Simulation summary

According to r2SCAN+rVV10, the reaction O-H* + AlMe3 → O-AlMe2* + CH4 (AlMe3 = trimethylaluminium) on SiOCH, modeled as methylated amorphous SiO2 with 2.8 Si-CH3 and 1.4 OH per nm² (A = 1.45 nm² per cell) (remark: one patch of a glass that a learned potential made; the slab may have a lower form) has a d_TS(H–C) of the bond formed in the reaction of 1.57 Å, a d_TS(Al–O) of the bond formed in the reaction of 1.92 Å, a d_TS(O–H) of the bond cleaved in the reaction of 1.12 Å, a d_TS(Al–C) of the bond cleaved in the reaction of 2.10 Å, a lower bound on the imaginary frequency of the transition state of 841 1/cm and a zero-point energy correction to the transition-state energy relative to the separated reactants of -0.02 eV.